First-principles data

* rutile germanium dioxide [P42/mnm], point defect H_i, most favourable atomic arrangement for each defect charge: HSE06 (remark: not checked against measurements) V_rel (q = +1, EF = VBM) 3.1 Å³, relaxation volume for q = +1, EF at the CBM 11.6 Å³, biaxial strain coefficient of the formation energy ((001) plane, tensile strain positive) in charge state +1, Fermi energy at the valence-band maximum -72 meV/%, dE_f/dε for uniaxial stress ∥ [100] (ε > 0 in tension, q = +1, EF = E_VBM, min. over orientations) -59 meV/%, upper limit over orientations of the formation energy vs. tensile strain slope, uniaxial stress along [100], charge +1, Fermi energy at the valence band edge 19 meV/%
* cubic titanium nitride [Fm-3m], point defect B_i, another low-energy configuration, B with 4 neighboring N, 1.84 Å from the closest N site of the perfect crystal: r2SCAN (remark: rough, from a coarse k-mesh) defect relaxation volume 8.7 Å³